aqueous HF + H3O⁺ etch step on an oxidized Sn nitride surface (cluster Sn(OH)3-NHSn(OH)3, Sn-N bond broken), with 3 extra waters treated explicitly, 1 mol L⁻¹ preassembled etchant, metal first coordinates the incoming group
functional: LC-ωPBE-D3(BJ)/SMD//B3LYP-D4
remark: this method missed its lab check; includes the metal's uptake of water; the metal may hold too few waters; forms with a further bridge, which can be much lower, were left out
Gibbs energy of the reactant complex relative to the separated reactants (25 °C): -105.8 kJ/mol
Gibbs energy of the first transition state relative to the separated reactants (Sn-F forms, 25 °C): -89.8 kJ/mol
Gibbs energy of the intermediate relative to the separated reactants (with the bond whole and a new group other than water on the metal, 25 °C): -161.8 kJ/mol
Gibbs energy of the second transition state relative to the separated reactants (Sn-N breaks, 25 °C): -78.6 kJ/mol
Gibbs energy of the product complex relative to the separated reactants (25 °C): -160.8 kJ/mol

gas-phase dissociative ionization e⁻ + Si2H5(NiPr2) → SiH3SiH2NCH(CH3)2 + iPr⁺ + 2 e⁻, parent molecule: (diisopropylamino)disilane
functional: r2SCAN-D4//ωB97X-D3(BJ)
remark: not checked against measurements
thermochemical threshold energy at 0 K: 10.39 eV

amorphous Al2O3 surface bearing 7.2 OH groups per nm², tricarbonyl(cycloheptatriene)molybdenum adsorbed on a full inhibitor layer of ethanol (bound by EtOH + OH* → C2H5O* + H2O; 5.4 per nm²), less one molecule per cell,, 1.11 nm² surface unit cell
functional: r2SCAN+rVV10
remark: one patch of a glass that a learned potential made; the slab has a lower form
shortest distance from the molecule's O to the surface's Al: 2.13 Å
height of the precursor's Mo above the undisturbed layer's top heavy atom: 1.2 Å
net Bader charge of the adsorbed molecule: -0.03 e

α-quartz SiO2(0001) with a surface concentration of geminal silanols of 9.7 × 10¹⁴ cm⁻², ordered monolayer of the silanetriol C4H12O3Si (O-H* + R-Si(OH)3 → O-Si(OH)2R* + H2O, R = butyl), grafting density 4.87 molecules/nm², 1 per simulation cell
functional: BEEF-vdW on rev-vdW-DF2 geometries
remark: this kind of calculation missed its lab check; such changes were mostly too negative; the silanes aren't cross-linked; includes a rearrangement of the surface
change in work function on coating (the step in the vacuum level, with no band bending): -1.42 eV

bare (110) face of RuAl, Cl atom (in Cl4Mo; bonded to Mo, and to Ru of the surface; one of 2 alike) of reacted MoCl5 (split into Cl4Mo (on Al and Ru) and Cl (on Al and Ru)), surface coverage 1.00 nm⁻²
functional: PBEsol ΔSCF on r2SCAN+rVV10 geometries
remark: its lab check passed, but had no case like this; other products may be lower
core-level Cl 2p3/2 binding energy (from the Fermi level, calibrated to one measured line): 198.60 eV

HCN* dissociation into CN* and H* on the Si-terminated C49-TiSi2(021) surface (a < c < b)
functional: optB88-vdW//rev-vdW-DF2
remark: not checked against measurements
reaction energy (each species adsorbed separately): 0.42 eV

Ta4N3 [I4/mmm], Ni migration by the interstitial mechanism, an ordered alloy
functional: HSE06 on r2SCAN geometries
remark: not checked against measurements; a lower path may be missing; a hybrid on so coarse a k-mesh is unreliable in a metal
migration barrier (within the (001) plane): 4.35 eV

gas-phase reaction P(NEtMe)3 + NH3 → P(NH2)(NEtMe)2 + HNEtMe
functional: r2SCAN-D4//PBE0-D3(BJ)
remark: not checked against measurements
reaction enthalpy at 298 K: 6.0 kJ/mol

a free-standing (101) film of 4 cation layers cut from anatase (I41/amd) TiO2, 2×1 cell, with 2 HF taken up on each face per 39 Å² cell
functional: r2SCAN+rVV10
remark: not checked against measurements
surface stress along the cell's 7.55 Å edge (positive if tensile): 0.33 N/m
surface stress perpendicular to the cell's 7.55 Å edge (positive if tensile): 0.72 N/m
magnitude of the shear surface stress along the cell's 7.55 Å edge: 0.00 N/m

the reaction Mo(HF)(NH)* → Mo(NH)* + HF* on Mo/N-terminated β-Mo2N(001)
functional: rev-vdW-DF2
remark: this method missed its lab check
activation barrier from the adsorbed reactant: 0.37 eV

product complex of the gas-phase ligand exchange Ru(C2H5)Cp(CO)2 + AlH(CH3)2 → RuHCp(CO)2 + Al(C2H5)(CH3)2, S = 0
functional: ωB97X-D3(BJ)
Al-C distance (bond that the reaction forms): 1.98 Å
Al-C Mayer bond order (bond that the reaction forms): 0.99

organosilicate glass (SiCOH) with one methyl group to three Si (modelled as Si30C10O55H30), one NH3 molecule, at one cell's bottleneck, centred 1.25 Å from the nearest atom of the undisturbed glass, closest contact H to O 2.10 Å
functional: transition-state theory on r2SCAN+rVV10
remark: not checked against measurements; the glass is a bond-switching model; a lower path may be missing; uncertain by an order of magnitude or more; a real film may be far more permeable
log10 of the permeability in mol/(m s Pa) (that cell's, dilute gas, 200 °C): -19.4
log10 of the permeability in mol/(m s Pa) (that cell's, dilute gas, 400 °C): -18.0

reaction CH3C(O)OOH + Ge(OH)2(GeH3)2 → CH3COOH + Ge(OH)2(GeH3)(OGeH3) in aqueous solution, purely implicit solvation in pure water, undissociated molecules at 1 M
functional: LC-ωPBE-D3(BJ)/SMD//B3LYP-D4
remark: checked against only a few measurements
Gibbs energy of reaction at 25 °C: -381.4 kJ/mol

Ir adatom at a close-packed Cu(100) step
functional: transition-state theory on PBEsol with r2SCAN+rVV10's prefactor
remark: the same calculation in r2SCAN+rVV10 missed its lab check on barriers; the adatom is metastable, as it's lower once it enters or rearranges the surface
rate per path of descending the step by a hop (25 °C): 1e-22 s⁻¹
rate per path of descending the step by a hop (100 °C): 9e-16 s⁻¹
rate per path of descending the step by a hop (250 °C): 7.6e-08 s⁻¹
rate per path of descending the step by a hop (400 °C): 0.0019 s⁻¹

GaAs (F-43m) with Cd on 1.56% of the Ga sites (3.4×10²⁰ cm⁻³), periodic array of neutral dopants, at the undoped r2SCAN lattice, site symmetry -43m
functional: r2SCAN
remark: not checked against measurements
mean nearest-neighbor distance of Cd: 2.570 Å
displacement of Cd from the lattice site: 0.00 Å
mean nearest-neighbor distance of the replaced atom in the undoped host: 2.454 Å

low-density a-InGaZnO4 (ρ = 5.53 g/cm³), Zn atom (bonded to 4 O; 3.58 Å from the defect) (the lower in coupling of 2 such) at interstitial H (charge +1; as a hydroxyl; nearest metals Ga at 2.3 Å, Zn at 2.6 Å, Zn at 2.9 Å, Zn at 3.6 Å and Zn at 3.6 Å)
functional: LAK on r2SCAN geometries
remark: such values missed their lab check; a learned potential made the glass; includes a lasting rearrangement of the glass
quadrupole coupling C_Q of ⁶⁷Zn: -17.4 MHz